Task: estimate the r2SCAN+U result for ZnFe$_3$O$_{13}$P$_3$ (P2$_1$/m, no. 11).
Answer: electron density-of-states effective mass 12 mₑ, effective density of states for electrons at T = 300 K 1e+21 cm^-3, energy separation to the next conduction band of the same spin 0.00 eV, energy of the opposite-spin conduction band minimum above the CBM 0.42 eV, effective mass of a hole (m*$_h$) 4.5 mₑ and density of states effective mass of holes 4.8 mₑ

Task: estimate the r2SCAN+rVV10 result for C$_{14}$H$_{13}$N$_3$O$_2$S (P-1, no. 2).
Answer: electron density-of-states effective mass 9.9 mₑ, effective density of states for electrons at T = 300 K 7.8e+20 cm^-3, energy separation to the next conduction band 0.08 eV, effective mass of a hole (m*$_h$) 11 mₑ, density of states effective mass of holes 11 mₑ and N$_V$ (300 K) 9.5e+20 cm^-3

Q: What does r2SCAN+rVV10 give for C$_{14}$H$_9$IN$_4$O$_2$ (P2$_1$, no. 4)?
A: The electron density-of-states effective mass is 8.4 mₑ, the effective density of states for electrons at T = 300 K is 6.1e+20 cm^-3, the energy separation to the next conduction band is 0.00 eV, the effective mass of a hole (m*$_h$) is 2.6 mₑ, the density of states effective mass of holes is 3.0 mₑ and the N$_V$ (300 K) is 1.3e+20 cm^-3.

Q: What does r²SCAN give for AlInZnS$_4$ (I-4, no. 82)?
A: The electron density-of-states effective mass is 0.28 mₑ, the effective density of states for electrons at T = 300 K is 3.7e+18 cm^-3, the energy separation to the next conduction band is 0.92 eV, the effective mass of a hole (m*$_h$) is 1.3 mₑ, the density of states effective mass of holes is 5.0 mₑ and the N$_V$ (300 K) is 2.8e+20 cm^-3.

Q: What does r2SCAN+rVV10 give for SmTbO2Br2 (P4mm)?
A: The electron density-of-states effective mass is 0.65 mₑ, the effective density of states for electrons at T = 300 K is 1.3e+19 cm^-3, the energy separation to the next conduction band is 0.45 eV, the effective mass of a hole (m*$_h$) is 1.9 mₑ, the density of states effective mass of holes is 2.2 mₑ and the N$_V$ (300 K) is 8.2e+19 cm^-3.

Q: What does r²SCAN give for Ag$_2$SrS$_2$ (I4$_1$/amd, no. 141)?
A: The electron density-of-states effective mass is 0.54 mₑ, the effective density of states for electrons at T = 300 K is 1e+19 cm^-3, the energy separation to the next conduction band is 0.00 eV, the effective mass of a hole (m*$_h$) is 0.93 mₑ, the density of states effective mass of holes is 2.3 mₑ and the N$_V$ (300 K) is 8.8e+19 cm^-3.

Task: estimate the r²SCAN result for CuTi$_2$O$_{10}$P$_2$ (P2$_1$/c, no. 14).
Answer: electron density-of-states effective mass 13 mₑ, effective density of states for electrons at T = 300 K 1.2e+21 cm^-3, energy separation to the next conduction band of the same spin 1.17 eV, effective mass of a hole (m*$_h$) 47 mₑ, density of states effective mass of holes 22 mₑ and N$_V$ (300 K) 2.6e+21 cm^-3

Q: What does r²SCAN give for glaserite K$_3$NaS$_2$O$_8$?
A: The electron density-of-states effective mass is 0.51 mₑ, the effective density of states for electrons at T = 300 K is 9.3e+18 cm^-3, the energy separation to the next conduction band is 2.11 eV, the effective mass of a hole (m*$_h$) is 7.1 mₑ, the density of states effective mass of holes is 21 mₑ and the N$_V$ (300 K) is 2.5e+21 cm^-3.

Q: What does r²SCAN give for Dy$_2$ZnS$_2$O$_{14}$Te$_2$ (P-1, no. 2)?
A: The electron density-of-states effective mass is 3.5 mₑ, the effective density of states for electrons at T = 300 K is 1.7e+20 cm^-3, the energy separation to the next conduction band is 0.30 eV, the effective mass of a hole (m*$_h$) is 5.2 mₑ, the density of states effective mass of holes is 7.1 mₑ and the N$_V$ (300 K) is 4.7e+20 cm^-3.

Q: What does r²SCAN give for MoSI (F-43m, no. 216)?
A: The electron density-of-states effective mass is 1.4 mₑ, the effective density of states for electrons at T = 300 K is 4.1e+19 cm^-3, the energy separation to the next conduction band is 0.58 eV, the effective mass of a hole (m*$_h$) is 6.2 mₑ, the density of states effective mass of holes is 10 mₑ and the N$_V$ (300 K) is 7.9e+20 cm^-3.

Task: estimate the r²SCAN result for LuBaLiS$_3$ (Cmcm, no. 63).
Answer: electron density-of-states effective mass 0.51 mₑ, effective density of states for electrons at T = 300 K 9.2e+18 cm^-3, energy separation to the next conduction band 0.72 eV, effective mass of a hole (m*$_h$) 0.81 mₑ, density of states effective mass of holes 1.1 mₑ and N$_V$ (300 K) 2.8e+19 cm^-3

Task: estimate the r²SCAN result for Li2NdTmSe4 (P2/m).
Answer: electron density-of-states effective mass 0.81 mₑ, effective density of states for electrons at T = 300 K 1.8e+19 cm^-3, energy separation to the next conduction band 0.07 eV, effective mass of a hole (m*$_h$) 0.77 mₑ, density of states effective mass of holes 2.0 mₑ and N$_V$ (300 K) 7e+19 cm^-3

Q: What does r2SCAN+rVV10 give for K10O3I4 (I4/mmm)?
A: The electron density-of-states effective mass is 0.35 mₑ, the effective density of states for electrons at T = 300 K is 5.3e+18 cm^-3, the energy separation to the next conduction band is 0.34 eV, the effective mass of a hole (m*$_h$) is 2.2 mₑ, the density of states effective mass of holes is 4.5 mₑ and the N$_V$ (300 K) is 2.4e+20 cm^-3.

Q: What does r2SCAN+rVV10 give for RuNaBr$_6$ (P4$_2$/m, no. 84)?
A: The electron density-of-states effective mass is 4.9 mₑ, the effective density of states for electrons at T = 300 K is 2.7e+20 cm^-3, the energy separation to the next conduction band of the same spin is 0.00 eV, the effective mass of a hole (m*$_h$) is 5.2 mₑ, the density of states effective mass of holes is 4.6 mₑ and the N$_V$ (300 K) is 2.5e+20 cm^-3.

Task: estimate the r²SCAN result for TlHP2O7 (P21/c).
Answer: electron density-of-states effective mass 0.56 mₑ, effective density of states for electrons at T = 300 K 1e+19 cm^-3, energy separation to the next conduction band 1.12 eV, effective mass of a hole (m*$_h$) 8.3 mₑ, density of states effective mass of holes 14 mₑ and N$_V$ (300 K) 1.4e+21 cm^-3

Q: What does r2SCAN+rVV10 give for CaTlSbI$_6$ (P312, no. 149)?
A: The electron density-of-states effective mass is 3.3 mₑ, the effective density of states for electrons at T = 300 K is 1.5e+20 cm^-3, the energy separation to the next conduction band is 0.00 eV, the effective mass of a hole (m*$_h$) is 1.2 mₑ, the density of states effective mass of holes is 1.3 mₑ and the N$_V$ (300 K) is 3.8e+19 cm^-3.